First-principles data

* ZrN(101̄0) surface [P6₃/mmc, No. 194]: DFT (LDA) specific surface energy 2.4 J m-2
* Pd8InB [P-3m1], (10-11) surface: DFT-PBEsol specific surface energy 1.6 J m-2
* AgCoO₂(202̄1) surface [P6₃/mmc, No. 194], nonmagnetic calculation: r²SCAN+U+rVV10 (remark: may be polar) specific surface energy 1.7 J m-2
* ZnAl2SiN4 [Pmn21], (110) surface: DFT-r2SCAN specific surface energy 2.1 J m-2
* CuAu₂NbSe₄(110) surface [P4̄2m, No. 111]: r²SCAN+rVV10 specific surface energy 0.6 J m-2
* perovskite LaRhO₃(301) surface: DFT-r2SCAN (remark: may be polar) specific surface energy 1.6 J m-2
* MgZnBeTe3 [Cc], (010) surface: DFT-r2SCAN specific surface energy 0.3 J m-2
* Sm₂Mg₂NiCuBi₄(101̄6) surface [P3m1, No. 156]: r²SCAN+rVV10 specific surface energy 0.8 J m-2